Simulation summary

Within HSE06, Fe substituting for Co (site 1 of 2) in Y5Co2Si (space group Fmmm) (1 in 8) is found to have a DOS within ~0.4 eV of E_F of 0.638 states/eV per atom, a spin polarization around the Fermi energy of 4.52 %, a net spin magnetic moment per cell of 5.885 Bohr magnetons and a largest atomic spin magnetic moment of 3.009 Bohr magnetons.

Within MS-PBEl, Bi substituting for P in Cr6AlP (space group Pm-3) (1 in 4) is found to have a substitution energy E_sub of 4.2 eV.

NdCo2P2 (space group I4/mmm) was studied in PBEsol, where its mean atomic volume equals 14 Å^3/atom.

S substituting for Se (site 1 of 2) in BaGa2Se4 (space group Cccm) (1 in 16) was studied in r²SCAN+D3(BJ) (remark: doubtful: it includes the strain energy of another functional's geometry), where its substitution energy E_sub equals -0.3 eV.

Within r²SCAN+D3(BJ), a 2D slab of In2Ga2S3Se (space group Cm) (1 layer) (remark: doubtful) is found to have an ionization energy of 6.5 eV.

The (110) surface of ZrIrPdAl (space group F-43m) (4.5 Å film) was studied in r²SCAN, where its vacuum work function equals 3.9 eV.

Within BEEF-vdW, Mo substituting for Sn in fluorite-type PtSn2 (1 in 16) (remark: doubtful: it includes the strain energy of another functional's geometry) is found to have a substitution energy E_sub of 1.7 eV.

Within MEAM (force field), MoPd8 (space group I4/mmm) is found to have a G_H of 55.82 GPa, a VRH Young's modulus of 153.8 GPa, an elastic stiffness coefficient c11 of 302.8 GPa, an elastic stiffness coefficient c12 of 139.1 GPa, an elastic stiffness coefficient c13 of 187.9 GPa and an elastic stiffness coefficient c33 of 250.2 GPa.